DFT results

At the rev-vdW-DF2 level, NiCl on Ni/Si-terminated NiSi(111) with 5.2 preadsorbed I atoms/nm² (slab area 1.16 × 10⁻¹⁴ cm² per cell) (remark: this method missed its lab check on clean surfaces; the layer rearranges into a higher form than its reference, and a lower one may exist) shows a formation energy (against Ni(s), HCl(g) and H2(g)) of -1.33 eV and a change in adsorption energy from the clean surface (positive if weaker) of 0.57 eV.

According to PBEsol ΔSCF on HSE06 geometries, a Si atom (bonded to 2 O at 1.70 to 1.80 Å and 2 Si at 2.41 to 2.44 Å; 0.0 Å from the defect's centre; 0.1 Å into the Si from the interface) at a Si dangling bond (backed by two Si and one O) (charge +1; 0.1 Å into the Si from the interface) in a stack of (001)Si/Al2O3 structure (remark: atoms' shifts narrowly missed their lab check; one small model of the interface; the frozen core made Si's shifts 12% too large in test molecules) has a core-level Si 2p binding-energy shift (relative to the same atom without the defect) of 1.74 eV, an initial-state part of the Si 2p shift (relative to the same atom without the defect) of 2.01 eV and a final-state (screening) part of the Si 2p shift (relative to the same atom without the defect) of -0.27 eV.

According to PBEsol ΔSCF on HSE06 geometries, an O atom (bonded to 1 In at 2.00 Å, 1 Hf at 2.00 Å and 1 Zn at 2.04 Å; bonded to the added In; 1.2 Å into the amorphous HfO2 from the interface) at In on Hf's site (charge -1; 0.6 Å into the amorphous HfO2 from the interface) in a stack of amorphous HfO2 on amorphous InGaZn4O7 (remark: atoms' shifts narrowly missed their lab check; one small model of the interface) has a core-level O 1s binding-energy shift (relative to the mean line inside the amorphous HfO2 without the defect) of -0.73 eV, an initial-state part of the O 1s shift (relative to the mean line inside the amorphous HfO2 without the defect) of -0.59 eV and a final-state (screening) part of the O 1s shift (relative to the mean line inside the amorphous HfO2 without the defect) of -0.14 eV.

According to DFT (r2SCAN), a defect pair of an O vacancy defect and Zr on the Si site in alpha-quartz silicon dioxide [No. 154] (most favourable atomic arrangement for each defect charge) (remark: the supercell may bias an open shell's anisotropy; not checked against measurements) has a slope of the formation energy with tensile biaxial strain in the (001) plane (charge -1, Fermi level at the valence band top) of -73 meV/%, a slope of the formation energy with tensile strain under uniaxial stress along [100] (charge -1, Fermi level at the valence band top, minimum over orientations) of -54 meV/% and a slope of the formation energy with tensile strain under uniaxial stress along [100] (charge -1, Fermi level at the valence band top, maximum over orientations) of -6 meV/%.

At the PBEsol ΔSCF on HSE06 geometries level, a Si atom (bonded to 3 Si at 2.35 to 2.42 Å; 2.1 Å from the defect's centre; 8.8 Å into the Si from the interface) at a Si vacancy (charge -2; 8.6 Å into the Si from the interface) in a stack of (110)Si/SiO2 structure (remark: atoms' shifts narrowly missed their lab check; one small model of the interface; the frozen core made Si's shifts 12% too large in test molecules) shows a core-level Si 2p binding-energy shift (relative to the mean line inside the Si without the defect) of -0.81 eV, an initial-state part of the Si 2p shift (relative to the mean line inside the Si without the defect) of -0.63 eV and a final-state (screening) part of the Si 2p shift (relative to the mean line inside the Si without the defect) of -0.18 eV.

According to HSE06 ΔSCF on r²SCAN+rVV10 geometries, a C atom (in C8H25HfN4; bonded to 3 H and N; C-N 1.45 Å; one of 4 alike) of reacted Hf(NMe2)4 (turned into C8H26HfN4O (with H2O from the slab, on Ge and O)) on Ge(100)-(2×1):H,OH with one of each on every dimer and all OH along the same edge of the row (surface concentration Γ = 0.78 nm⁻²) (remark: its lab check passed, but had no case like this; other products may be lower) has a core-level C 1s binding energy (from the vacuum level of the adsorbate-free surface, calibrated to one measured line) of 289.77 eV.

At the transition-state theory with Eckart tunneling on PBE0-D3(BJ)//ωB97X-D3(BJ) level, gas-phase abstraction from Ga(C2H5)3 by CH3 to form Ga(C2H4)(C2H5)2 and CH4 shows a log10 of the rate constant in cm³ molecule⁻¹ s⁻¹ (100 °C, high-pressure limit) of -16.9, a log10 of the rate constant in cm³ molecule⁻¹ s⁻¹ (200 °C, high-pressure limit) of -16.2, a log10 of the rate constant in cm³ molecule⁻¹ s⁻¹ (300 °C, high-pressure limit) of -15.7 and a log10 of the rate constant in cm³ molecule⁻¹ s⁻¹ (400 °C, high-pressure limit) of -15.2.

According to r²SCAN-D4//ωB97X-D3(BJ), an intermediate in the gas-phase protonolysis reaction GeCl(NH2)3 + NH3 → Ge(NH2)4 + HCl (total spin 0, its only reacting bonds being the reactant-side H-N and the product-side Ge-N) (remark: not checked against measurements) has an enthalpy at 298 K relative to the separated reactants of 10.8 kJ/mol.

According to r²SCAN on HSE06 geometries, Rh on the Ga site in β-gallia (charge +2, spin 1, on the Ga site with 6 O at a mean 2.00 Å, about Cs symmetry, nucleus: Rh with 6 O at 1.91 to 2.01 Å, part of the defect and with the most spin) (remark: transition-metal guests' couplings missed their lab check; the orbital term is left out, and may be large) has an isotropic ¹⁰³Rh hyperfine coupling a of 31.5 MHz and an axial ¹⁰³Rh hyperfine coupling b (A∥ = a + 2b) of -8.84 MHz.

According to HSE06 (partly with r²SCAN force constants) + T-matrix and Boltzmann transport, interstitial C in zinc-blende InP [F-43m] (charge +2, no free-carrier scattering) (remark: the same calculation in r2SCAN missed its lab check on dopants that give free carriers; the defect's scattering is probably a little low; from a small supercell, whose images affect the defect strongly) has a threshold defect concentration (lowering the lattice thermal conductivity at 300 K by 10%) of 3.5e+17 cm⁻³ and a threshold defect concentration (lowering the lattice thermal conductivity at 300 K by 50%) of 9.9e+18 cm⁻³.

At the DFT (r2SCAN) level, Ru_W at the coincidence interface of tetragonal WSi2(110) with 3C-SiC(111) terminated by Si (1 solute per 0.71 nm², 4:9 surface unit cell match, twist angle 0.2°, SiC strain -1.7% and -2.5%) (remark: not checked against measurements; an idealized interface, with no sites tried inside the SiC; includes a transfer of charge that parted faces wouldn't have) shows a free-surface segregation energy from a substitutional site in bulk WSi2 (negative if bound) (solute on the SiC fracture surface) of 0.77 eV.

At the RPBE//rev-vdW-DF2 level, the surface step H2* → 2 H* over Al-terminated Al3Ta(110) carrying 15.8 Ta per nm² (slab area 1.4 × 10⁻¹⁴ cm² per cell) shows a reverse activation barrier from the separately adsorbed products of 1.93 eV and an energy of the transition state relative to the gas-phase reactant of -0.17 eV.

At the rev-vdW-DF2//r²SCAN+rVV10 level, Cl/Co(0001) with 1.6 Cl atoms nm⁻² adsorbed on the originally clean surface (periodic surface cell, 0.63 nm² in area) (remark: r2SCAN+rVV10 missed its lab check on level shifts) shows a work function of 5.19 eV and a change in work function from the unmodified surface of -0.04 eV.

At the optB86b-vdW on r²SCAN geometries level, K on the Sc site in cubic ScAl [No. 221] (chemical-potential range limited by precipitation of the pure elements or by vacancies forming spontaneously, without other compounds as competing phases) (remark: not checked against measurements; may not be converged with the cell's size) shows a solution energy (Sc-rich, K from bulk K) of 2.82 eV and a solution energy (Al-rich, K from bulk K) of 1.87 eV.

According to harmonic transition-state theory on RPBE//rev-vdW-DF2, the reaction SiH3CH3* → CH3* + SiH3* on Si-terminated CoSi2(111) precovered with 5.4 CH3 per nm² (slab area 1.12 × 10⁻¹⁴ cm² per cell) (remark: the surface itself rearranges; the reactant is unbound in this method, so this means little) has a log10 of the forward rate constant in s⁻¹ (200 °C) of -12.2, a log10 of the forward rate constant in s⁻¹ (300 °C) of -8.1 and a log10 of the forward rate constant in s⁻¹ (400 °C) of -5.3.

At the r²SCAN+rVV10 on rescaled r²SCAN geometries level, interstitial P in orthorhombic titanium disilicide [No. 63] (lowest-energy site, P referenced to PH3 with H2 as by-product) (remark: not checked against measurements; the lowest interstitial has a host atom off its site, which may take a high barrier to reach; in the undisturbed crystal it would dissolve less, bind to vacancies more strongly and perhaps move faster) shows a solution energy (without zero-point energy) of 4.33 eV and a solution energy (with zero-point energy from r2SCAN) of 4.14 eV.

According to LDA on r²SCAN+rVV10 geometries, a free-standing (011) film of 8 cation layers cut from polar orthorhombic (Pca21) ZrO2 (polar axis c, with 3 H2O taken up on each face per 38 Å² cell) (remark: the same calculation in r2SCAN+rVV10 missed its lab check; includes the effect of the field from its faces' net charge; the bare film is only metastable) has an energy change from the bare film (per H2O taken up, negative if favorable) of -1.697 eV.

At the RPBE ΔSCF on r²SCAN+rVV10 geometries level, a surface Ru atom (bonded to H and 9 Ru, and to Ru of the adsorbate; level with the adsorbate-free surface's top heavy atom) beside reacted Ru(EtCp)2 (rearranged) on pristine ruthenium (0001) substrate (surface concentration Γ = 0.99 nm⁻²) (remark: its lab check passed, but had no case like this; other products may be lower) shows a core-level Ru 3d5/2 binding energy (from the Fermi level, calibrated to one measured line) of 279.73 eV and a core-level Ru 3d5/2 binding-energy shift (relative to the substrate's own line) of -0.27 eV.

At the LAK on r²SCAN geometries level, a Zn atom (bonded to 5 O at 1.98 to 2.20 Å) in amorphous indium gallium zinc oxide with an atomic ratio of In:Ga:Zn = 2:1:3 (quenched, defect-free, sample ID 4) (remark: such values missed their lab check; a learned potential made the glass) shows a quadrupole coupling C_Q of ⁶⁷Zn of -13.4 MHz.

At the DD-PBE0 on HSE06 geometries level, a defect pair of interstitial N and Ta on the Hf site in monoclinic hafnium dioxide (charge -3, spin 1/2, about C1 symmetry, nucleus: Ta with 6 O at 1.98 to 2.33 Å and 1 N at 2.10 Å, part of the defect and with the most spin) (remark: transition-metal guests' couplings missed their lab check; much of the isotropic part may be the PAW potential's error; the PAW potential made test molecules' isotropic parts too large; the orbital term is left out, and may be large; the isotropic part lacks core polarization) shows an isotropic ¹⁸¹Ta hyperfine coupling a of -400 MHz.

At the TASK on r²SCAN geometries level, InGaZnO4 (R3m) with Sc on 11.1% of the Zn sites (1.4×10²¹ cm⁻³) (crystal with Ga and Zn in separate layers, periodic array of neutral dopants, at the undoped r2SCAN lattice, no spin-orbit coupling) (remark: not checked against measurements) shows a Fermi level above the conduction band edge of 1.226 eV.

At the RPBE//rev-vdW-DF2 level, the reaction Al(Me-amd)Cl* → Al(Me-amd)* + Cl* on Al-terminated Ni2Al3(10-11) (Me-amd: N,N'-dimethylacetamidinate) shows an activation barrier from the adsorbed reactant of 0.83 eV.

At the DFT (r2SCAN) level, a defect pair of interstitial H and P on the Te site in cubic zinc telluride (C3v-symmetric defect, net charge 0) (remark: the defect has a further local mode, which wasn't calculated) shows a bond length P-H (at the defect, 64-site cell, one k-point) of 1.431 Å and a net spin moment of 0 μB.

According to DD-PBE0 on HSE06 geometries, Rh on the Ga site in monoclinic IGZO [No. 10] (Ga and Zn ordered in rows, charge 0, spin 1, about Cs symmetry, nucleus: O with 1 Ga at 1.87 Å, 2 Zn at 1.97 to 2.25 Å and 1 Rh at 2.05 Å, 2.05 Å from the atom with the most spin, mean of 2 alike) has an isotropic ¹⁷O hyperfine coupling a of -28.4 MHz, an axial ¹⁷O hyperfine coupling b (A∥ = a + 2b) of -6.30 MHz, a quadrupole coupling eQVzz/h of ¹⁷O of 5.37 MHz and a net spin on the atom (in its Voronoi cell) of 0.143 electrons.

At the ωB97X-D3(BJ) level, the gas-phase Cp protonolysis RuEtCp(CO)2 + HBr → Ru(C2H5)Br(CO)2 + CpH shows a Ru-C distance (reacting bond in the first reactant) of 2.25 Å, a Ru-C Mayer bond order (reacting bond in the first reactant) of 1.82, a Hirshfeld charge on the Ru in the first reactant of 0.33 e, a H-Br distance (reacting bond in the second reactant) of 1.42 Å and a H-Br Mayer bond order (reacting bond in the second reactant) of 0.99.

At the DFT (r2SCAN) level, an interstitial Rh in phosphosilicate glass, one P to every eight Si (q = +1 e, Fermi level in mid-gap, arithmetic mean over the global-minimum sites of the cells) (remark: not checked against measurements; the glass is a bond-switching model) shows a solution energy (against bulk Rh) of 3.21 eV and a solution energy (against a free Rh atom) of -2.20 eV.

According to PBE0-D3(BJ)/SMD//B3LYP-D4, the aqueous cleavage of the Si-O bond of Si(OH)2F-OH by two HF (microsolvated by 3 additional H2O, c(preassociated etchant) = 1 mol/L, competing associative path, not the lowest path found) (remark: this method missed its lab check) has a Gibbs energy barrier at 25 °C (largest rise from the reactants or any minimum reached first) of 47.2 kJ/mol.

At the harmonic transition-state theory on r²SCAN+rVV10//rev-vdW-DF2 level, the reaction Mo(PhMe)2* + O* → Mo(cyclo[C(CH2)CHCHCHCHCH])(PhMe)* + OH* on Mo(110) (remark: the same calculation in rev-vdW-DF2 missed its lab check on barriers; an adsorbate's ring lies on the surface, and has nearly left its metal) shows a log10 of the backward rate constant in s⁻¹ (300 °C, per site at unit coverages) of -21.6.

According to r²SCAN+rVV10//rev-vdW-DF2, the reaction SiH3CH3* → SiH2CH3* + H* on Ni-terminated δ-Ni2Si(100) (axes b < a < c) precovered with 5.7 CO per nm² (1.05 nm² cell) (remark: the same calculation in rev-vdW-DF2 missed its lab check on clean surfaces' barriers; the layer rearranges into a higher form than its reference, and a lower one may exist; no saddle was found on the path) has an energy of the proposed path's top above the adsorbed reactant of 0.04 eV, an energy of the proposed path's top above the separately adsorbed products of 0.07 eV, an energy of the proposed path's top relative to the gas-phase reactant of -1.59 eV and an energy of the proposed path's top less that on the clean surface, both relative to the gas of 0.29 eV.

According to TASK on r²SCAN geometries, the F-43m phase of AlP with Zn-for-Al substitution at 6.25% of the Al positions (doping level 1.5×10²¹ cm⁻³) (neutral dopants in a periodic supercell, undoped r2SCAN lattice parameters, without SOC) (remark: not checked against measurements) has a dopant scattering potential for holes (rms matrix element times cell volume, between states 0.81 Å⁻¹ apart and 0.16 eV from the band edge) of 87 eV Å³.

At the DD-PBE0 on HSE06 geometries level, a defect pair of In on the Sn site and F on the O site in rutile stannic oxide [No. 136] (charge +1, spin 1/2, about Cs symmetry, nucleus: Sn with 6 O at 2.05 to 2.08 Å, 4.87 Å from the atom with the most spin, mean of 2 alike) (remark: the isotropic part lacks core polarization) shows an isotropic ¹¹⁹Sn hyperfine coupling a of 13.7 MHz and an axial ¹¹⁹Sn hyperfine coupling b (A∥ = a + 2b) of -0.80 MHz.

According to DFT (r2SCAN), a defect pair of P on the Si site and N on the O site in tetragonal hafnium orthosilicate [No. 141] (net charge -2 e) (remark: such values missed their lab check) has an initial-state O 1s binding-energy shift from the perfect crystal (mean over 2 atoms 1.9 Å from the defect's centre) of -0.35 eV, an initial-state O 1s binding-energy shift from the perfect crystal (one atom 2.3 Å from the defect's centre) of -2.52 eV, an initial-state Si 2p binding-energy shift from the perfect crystal (one atom 2.9 Å from the defect's centre) of -0.77 eV, an initial-state O 1s binding-energy shift from the perfect crystal (mean over 2 atoms 3.1 Å from the defect's centre) of -0.95 eV, an initial-state O 1s binding-energy shift from the perfect crystal (one atom 3.3 Å from the defect's centre, the lower in value of 2 sorts there) of -0.82 eV and an initial-state O 1s binding-energy shift from the perfect crystal (mean over 2 atoms 3.3 Å from the defect's centre, the higher in value of 2 sorts there) of -0.69 eV.